DFT results

chalcopyrite CuBSe2 (I-42d) by PET-OMat-S+D3(BJ) (machine-learned potential) -> mean atomic volume 16.6 Å^3/atom
SnZnSSe, two-dimensional crystal, -2% uniaxial strain in its plane, at right angles to a shortest lattice vector by PBEsol -> calculated VBM–CBM gap 0.16 eV
Hg5S3Se2 (I-4m2) by Stillinger-Weber (force field) -> VRH shear modulus G 21.76 GPa, aggregate Young's modulus Y (VRH) 58.34 GPa, c11 92.98 GPa, c12 40.14 GPa, c13 50.08 GPa, c33 82.52 GPa
ordered NiGe0.5Si0.5 (P2_1/m, monoclinic) by optB86b-vdW -> mean atomic volume 12.9 Å^3/atom
MgCuO2 (Pmc2_1, orthorhombic) by PBEsol -> ρ 4.287 g/cm^3, average nearest-neighbor distance ⟨d_NN⟩ 1.953 angstrom, unit cell dimension a 3.312 angstrom, b 5.565 angstrom, lattice parameter c 5.037 angstrom, mean Cu-site bond distance (CN = 4) 1.958 angstrom
Sr2ZrGeO6 (Amm2) by PBEsol -> m_e* 0.35 m_e
ordered ZnS0.8Se0.2 (Imm2, orthorhombic) by TPSS -> m_e* 0.16 m_e
ordered In0.5Ga0.5Se0.5Te0.5 (Cm, monoclinic) by PET-OMAD-S+D3(BJ) (machine-learned potential) -> lowest optical phonon frequency at Γ (imaginary shown as negative) 33.92 cm^-1
La2Zr2O7 pyrochlore, -1% uniaxial strain along [110] by PBEsol -> ρ 6.167 g/cm^3, average nearest-neighbor distance ⟨d_NN⟩ 2.154 angstrom, min. O–1NN distance 2.085 angstrom, distance from O to its farthest first-shell neighbor 2.326 angstrom, average transverse strain 0.276 % [expt.: unstrained La2Zr2O7 (Fd-3m): density = 6.05 g/cm³]
Ge3C (P3m1) by WC -> density of states within about 0.2 eV of the Fermi energy 0.144 states/eV per atom
GeSi6 (R3m, rhombohedral), +1% biaxial strain in the (0001) plane by TPSS -> m_e* 0.27 m_e
NbWMo2Ge8 (Pmmm, orthorhombic) by MACE-MPA-0 (machine-learned potential) -> VRH shear modulus G 113.0 GPa, aggregate Young's modulus Y (VRH) 270.0 GPa